Simulation summary

compound	space group	case	functional	result
AgGaSe2	P-4m2	face: (0 0 1)	r²SCAN+rVV10	(001) surface energy (lowest-energy termination) 0.49 J/m^2
Ba2PdGe3	P6/mmm	face: (0 0 1), element: Pd	r2SCAN	(001) surface energy (lowest-energy termination) 0.73 J/m^2; WF of the (001) termination with the lowest surface energy 2.91 eV; Pd fraction of the (001) surface in top view 13 %
LiSi8Y7	Pmmn	face: (0 0 1)	r2SCAN	(001) surface energy (lowest-energy termination) 0.37 J/m^2; WF of the (001) termination with the lowest surface energy 3.50 eV